Calculations on a (211) slab of In2PN (I-42d) with r²SCAN yield a surface formation energy of 1.1 J/m².
Calculations on SrWSiN4 (Pca21) with DD-r2SCANH with spin-orbit coupling yield a theoretical electronic band gap of 4.5 eV.
Calculations on InSnI3 (Pnma) with r2SCAN+rVV10 yield a formation energy per atom of -0.5 eV per atom.
Calculations on BaZrTe3 (Pnma) with r2SCAN+rVV10 yield a shear modulus G of 21 GPa and a Young's modulus E of 54 GPa.
Calculations on KLuMg6Se2S6 (P-3m1) with r²SCAN yield a formation energy per atom of -1.7 eV per atom.
Calculations on ordered Hf0.5Zr2.5N4 (P21/m) with r²SCAN yield a shear modulus G of 99 GPa and a Young's modulus E of 255 GPa.
Calculations on CsHf2V3O12 (R-3c) (temperature: 300) with HSE yield a c-axis lattice thermal conductivity at 300 K from the Boltzmann transport equation with HSE06 of 1.43 W m-1 K-1.
With r2SCAN+D4, we obtain for W2Mo2P3Te2 (R3m) a mean atomic volume of 18 Å3/atom.
With HSE06, on the structure from r2SCAN+U, of the electrons alone, at long wavelengths, we obtain for Na5Mn2AlF12 (P21/c) a refractive index (RI) of 1.400 and a birefringence of 0.007.
In the lab, TeO2 (α, P41212) shows an optical gap of 3.75 eV. Calculations on tellurium dioxide (P3221) with HSE yield a theoretical electronic band gap of 3.7 eV.
Calculations on wurtzite boron nitride (carriers: holes) with PBEsol, with the gap widened to HSE06's yield a high-frequency dielectric constant with the band gap corrected to the HSE06 value of 4.2 and an ε_static (Eg widened to the HSE06 value) of 6.4.
Calculations on a (10-17) slab of Hf4CN3 (R-3m) with r²SCAN yield a surface formation energy of 1.9 J/m².
Calculations on AlSi2C2N (R3m) with r²SCAN yield a formation energy per atom of -0.7 eV per atom.
Calculations on ZnPbP8 (P4/nmm) with r²SCAN yield a bulk modulus B of 31 GPa.
Calculations on CuZr2N3 (R-3m) with r²SCAN yield a mean atomic volume of 13 Å3/atom.
Calculations on Ag7AsSe2S4 (P213) with r²SCAN yield a mean atomic volume of 22 Å3/atom.
With GGA-PBEsol, we obtain for ScMg9N2 (R3m) a density of 2.16 g/cm3, an E_compound − E_competing phases of 32 meV per atom and a density of states at the Fermi level of 0.27 per eV per atom.
Calculations on Pa2SnN2 (I4/mmm) with r²SCAN yield a density of 10.53 g/cm3, an E_compound − E_competing phases of -86 meV per atom, an E_coh of 6.67 eV per atom and a density of states at the Fermi level of 0.234 per eV per atom.
Experiment gives HfO2 (phase not stated) a band gap of 5.9 eV. Calculations on hafnium oxide (Pmn21) with HSE06 with spin-orbit coupling yield a HSE06 spin splitting at the conduction band minimum of 124 meV, an energy gap Eg from the HSE06 hybrid functional with spin–orbit interaction of 5.44 eV, a HSE06 spin-splitting energy ΔE at the VBM of 1 meV, a coefficient of the k-linear term in the valence-band-edge spin splitting calculated with HSE06 of 0.03 eV Å, a direct–fundamental bandgap difference ΔEg in HSE06 with SOC of 0.27 eV and a valley splitting Δv of the valence band edge at the HSE06 level of 0.000 meV.
Calculations on a (100) slab of BaAg2SiTe4 (I-42m) with r2SCAN+rVV10 yield a valence band maximum below the vacuum level of 4.8 eV.
With HSE, we obtain for SbP (Pnma) a theoretical lowest direct bandgap of 0.60 eV.
Calculations on CoNiSi4 (I41/amd) with r²SCAN yield a magnetic moment of 0.0 Bohr magnetons per atom.
Calculations on NbV2O6 (Pc) with r2SCAN+U yield a formation energy per atom of -2.7 eV per atom.
Calculations on Nb3Tc4Ga2 (I4/mmm) (spin-orbit: if heavy) with r²SCAN yield a ρph(300 K) along the best-conducting direction (r2SCAN, SOC-corrected where applicable) of 12.14 μΩ-cm, a r2SCAN electrical resistivity anisotropy ratio (max/min, including any SOC correction) of 3.66, a r2SCAN Ziman electron-phonon resistivity at 77 K, SOC-corrected where applicable of 1.92 μΩ-cm, a r2SCAN phonon-limited temperature coefficient of resistivity α at 300 K with any correction for spin-orbit coupling of 0.376 % per K, an electron momentum relaxation time at 300 K (Drude model) of 19.7 fs and a plasma energy ħω_p (r2SCAN) of 3.94 eV.